Simulation summary

(100) cleavage through a layer of substitutional Rh on Mo sites in Mo (Im-3m) (rhodium sheet concentration 2.52/nm², equivalent to 1 in every 4 primitive planar cells, neutral supercell, split at an interlayer distance of 1.58 Å) was studied in r²SCAN+rVV10 on r²SCAN geometries (remark: not checked against measurements; r2SCAN probably overstates the clean faces' magnetism), where its relaxed work of separation (both faces together) equals 6.72 J/m².

(111) cleavage through a layer of substitutional In on Rh sites in Rh (Fm-3m) (indium sheet concentration 4.0/nm², equivalent to 1 in every 4 primitive planar cells, neutral supercell, split at an interlayer distance of 2.19 Å) was studied in r²SCAN (remark: not checked against measurements; r2SCAN probably overstates the clean faces' magnetism), where its relaxed work of separation (both faces together) equals 3.81 J/m².

Within r²SCAN, cleavage through a sheet of Bi on Cu sites in the (111) plane of Cu (Fm-3m) (18.09 Bi per nm² or 1 per primitive cell of the plane, neutral cell, cut between atomic planes 2.06 Å apart) (remark: not checked against measurements; the guests by themselves already part the crystal) is found to have a relaxed work of separation (both faces together) of 0.953 J/m².